DFT results

[r²SCAN shifted to the HSE06 gap] Fr2SrTa2O7 (I4/mmm): RI at 589 nm (polarization ⊥ c) = 2.02, real part of the refractive index for E ∥ c at 589 nm = 2.06
[r²SCAN shifted to the HSE06 gap] CdPuO4(OH)2 (P1): index of refraction at 61° to the b-axis for a wavelength of 589 nm = 1.91, index of refraction at 29° to the b-axis for a wavelength of 589 nm = 2.27, index of refraction at 589 nm for light polarized 37° from the c-axis = 2.36
[r²SCAN+U shifted to the HSE06 gap] Cu2FeAlO4 (P-3m1): RI at 589 nm (polarization ⊥ c) = 3.09, real part of the refractive index for E ∥ c at 589 nm = 2.78
[r²SCAN+rVV10 shifted to the HSE06 gap] YBiBr6 (C2): refractive index n for 589 nm light polarised normal to (001) = 2.12, refractive index along the a axis at 589 nm = 2.18, refractive index along the b axis at 589 nm = 2.18
[r²SCAN shifted to the HSE06 gap] Na2Ag2PuSe4 (C2/m): refractive index along the b axis at 589 nm = 2.13, refractive index at 589 nm nearly normal to the bc plane = 2.57, index of refraction at 589 nm for light polarized 4° from the c-axis = 2.75
[r²SCAN shifted to the HSE06 gap] Mg2TaPt3Sb3 (Cc): 589 nm refractive index along an indicatrix axis inclined at 11° to a = 4.31, refractive index along the b axis at 589 nm = 4.45, index of refraction at 589 nm for light polarized 31° from the c-axis = 4.57
[r²SCAN+rVV10 shifted to the HSE06 gap] defect chalcopyrite CdIn2Te4 (I-4): RI at 589 nm (polarization ⊥ c) = 3.42, real part of the refractive index for E ∥ c at 589 nm = 3.44
[r²SCAN shifted to the HSE06 gap] AcMnIO6 (P312): RI at 589 nm (polarization ⊥ c) = 1.91, real part of the refractive index for E ∥ c at 589 nm = 1.86
[r²SCAN+rVV10 shifted to the HSE06 gap] C32H34 (P-1): index of refraction at 589 nm for light polarized 31° from the c-axis = 1.71, index of refraction at 7° to the b-axis for a wavelength of 589 nm = 1.82, 589 nm refractive index along an indicatrix axis inclined at 26° to a = 1.85
[r²SCAN+rVV10 shifted to the HSE06 gap] TlAtCl4 (Fddd): refractive index along the a axis at 589 nm = 2.34, refractive index along the b axis at 589 nm = 1.81, real part of the refractive index for E ∥ c at 589 nm = 2.37
[r²SCAN shifted to the HSE06 gap+SOC] BiSiTe3 (R-3): RI at 589 nm (polarization ⊥ c) = 3.76, real part of the refractive index for E ∥ c at 589 nm = 4.60
[r²SCAN shifted to the HSE06 gap+SOC] Li3LaBi2S6 (C2/m): 589 nm index of refraction with vibration direction nearly normal to (001) = 3.17, 589 nm refractive index along an indicatrix axis inclined at 3° to a = 3.37, refractive index along the b axis at 589 nm = 3.43